Calculations on CdMgZnSSe$_{2}$ (Cc) with PBEsol+U (remark: doubtful: it includes the strain energy of another functional's geometry) yield an alloy formation enthalpy from the Imm2 parent compounds CdZn$_{2}$SSe$_{2}$ and CdMg$_{2}$SSe$_{2}$ of 4.305 meV atom⁻¹.